Calculations on substitutional C on the O site adjacent to substitutional Cl on the O site in monoclinic ZrO2 (charge 0, spin 1/2, on the O site with 4 Zr at a mean 2.21 Å and the O site with 3 Zr at a mean 2.09 Å, about C1 symmetry, nucleus: Zr with 6 O at 2.07 to 2.36 Å and 1 C at 2.21 Å, 2.21 Å from the atom with the most spin) with HSE06 (remark: this charge is never the stable one) yield a f-electron spin density integrated over the atomic PAW sphere of 0.002 electrons.